trigonal rubidium gadolinium indium oxide (Rb2GdInO4) [P-3m1, #164]
functional: r2SCAN + spin-orbit coupling
magnetic anisotropy constant: 0.037 MJ/m³
magnetic anisotropy energy: 0.030 meV per magnetic atom